{"formula": "AgS₂Sc", "sg": "P4̄m2, #115", "xc": "r2SCAN", "remark": "without LO-TO splitting", "top zone-centre optical mode [cm⁻¹]": 341}
{"formula": "Hf₃Se₅SnTe₃", "sg": "P3m1, #156", "xc": "LDA", "density of states within about 0.4 eV of the Fermi energy [states/eV per atom]": 0.240}
{"formula": "ScSbO4", "sg": "Cmmm", "xc": "MACE-MPA-0 (machine-learned potential)", "Voigt–Reuss–Hill shear modulus [GPa]": 84.13, "isotropic Young's modulus in the Voigt–Reuss–Hill (VRH) scheme [GPa]": 214.9, "Poisson's ratio (Hill)": 0.278, "longitudinal sound velocity v_l (polycrystalline) [km s⁻¹]": 7.252, "polycrystalline shear wave velocity [km s⁻¹]": 4.024, "Debye temperature (elastic) [K]": 578.3}
{"formula": "Ba₄MgS₅", "sg": "R3̄m, #166", "xc": "PET-OMAD-S+D3(BJ) (machine-learned potential)", "Voigt–Reuss–Hill shear modulus [GPa]": 24.20, "isotropic Young's modulus in the Voigt–Reuss–Hill (VRH) scheme [GPa]": 63.09, "c11 [GPa]": 75.40, "c12 [GPa]": 39.67, "c13 [GPa]": 41.62, "c33 [GPa]": 86.71}
{"formula": "BeS₄Zn₃", "sg": "I4̄2m, #121", "xc": "PBEsol", "Debye temperature (elastic) [K]": 411.4}
{"formula": "AgBMgRh₂", "sg": "P4/mmm, #123", "xc": "SCAN", "density of states within about 0.2 eV of the Fermi energy [states/eV per atom]": 0.166}
{"formula": "PtGe2", "sg": "Pnnm", "xc": "r2SCAN", "softest optical mode frequency at q = 0 (negative if unstable) [cm⁻¹]": 80.62}
{"formula": "LuAgSn", "sg": "P63mc", "xc": "r2SCAN", "formation enthalpy [eV/atom]": -0.6}
{"formula": "Cd₂Mg₅O₇", "sg": "R3m, #160", "xc": "r2SCAN", "electron band mass [m_e]": 0.36}
{"formula": "InGa5P6", "sg": "R3", "xc": "PET-OMat-S (machine-learned potential)", "remark": "without LO-TO splitting", "top zone-centre optical mode [cm⁻¹]": 366}
{"formula": "GaInSSe₂", "sg": "Cc, #9", "xc": "PET-MAD-S 1.6 (machine-learned potential)", "mean atomic volume [Å^3/atom]": 26}
{"formula": "NaLaAuP", "sg": "F-43m", "xc": "MGGAC", "calculated band gap E_g [eV]": 0.6}
{"formula": "Ag₂CuO₆Pd₃", "sg": "P2/m, #10", "xc": "SevenNet-0 (machine-learned potential)", "Voigt–Reuss–Hill shear modulus [GPa]": 20.51, "isotropic Young's modulus in the Voigt–Reuss–Hill (VRH) scheme [GPa]": 58.33, "Poisson's ratio (Hill)": 0.422, "longitudinal sound velocity v_l (polycrystalline) [km s⁻¹]": 4.609, "polycrystalline shear wave velocity [km s⁻¹]": 1.696, "Debye temperature (elastic) [K]": 240.9}
{"formula": "LiAlS2", "sg": "P-3m1", "xc": "PBEsol", "bulk modulus B_0 [GPa]": 66}
{"formula": "In5Sn", "sg": "C2", "xc": "PBEsol", "average distance from the In site to its 12 nearest neighbors [angstrom]": 3.318}
{"formula": "BeMg₃O₄", "sg": "I4̄2m, #121", "xc": "r2SCAN", "remark": "doubtful", "direction-averaged hole mass m_h (harmonic mean) [m_e]": 1.159}
{"formula": "21R-silicon carbide", "case": "uniaxially strained by +3.6% along [11̄00]", "xc": "Tersoff (force field)", "energy difference ΔE with respect to the unstrained lattice [meV atom⁻¹]": 18.25, "uniaxial stress (+ tensile, − compressive) [GPa]": 15.60}
{"formula": "Ti3N", "sg": "R-3c", "xc": "MACE-MPA-0 (machine-learned potential)", "softest optical mode frequency at q = 0 (negative if unstable) [cm⁻¹]": 131.7}
{"formula": "TiNbVW", "sg": "F-43m", "case": "+0.75% biaxial strain in the (001) plane", "xc": "r2SCAN", "density of states within about 0.2 eV of the Fermi energy [states/eV per atom]": 1.617, "mean Fermi velocity ⟨v_F⟩ [10⁵ m/s]": 3.823, "energy difference ΔE with respect to the unstrained lattice [meV atom⁻¹]": 1.362, "average in-plane stress (σ_xx + σ_yy)/2 (tensile > 0) [GPa]": 1.851}
{"formula": "Cs3AuI2", "sg": "I4/mmm", "xc": "PBEsol", "c13 [GPa]": 2.21, "c33 [GPa]": 24.66, "c44 [GPa]": 2.14, "Poisson's ratio (Hill)": 0.302, "longitudinal sound velocity v_l (polycrystalline) [km s⁻¹]": 1.878, "polycrystalline shear wave velocity [km s⁻¹]": 0.999}
{"formula": "MoO₁₂Y₆", "sg": "R3̄, #148", "case": "uniaxially strained by -3% along [112̄0]", "xc": "r²SCAN+D3(BJ)", "calculated smallest direct gap [eV]": 2.688}
{"formula": "CaIr₂Y", "sg": "P4/mmm, #123", "xc": "r²SCAN+rVV10", "remark": "doubtful", "mean Fermi velocity ⟨v_F⟩ [10⁵ m/s]": 7.166}
{"formula": "AsB₂N", "sg": "P4̄m2, #115", "case": "under 2 GPa", "xc": "PET-OMat-S (machine-learned potential)", "mean atomic volume [Å^3/atom]": 10}
{"formula": "Co₂PSiY", "sg": "I4mm, #107", "xc": "HSE06", "calculated band gap E_g [eV]": 0.0}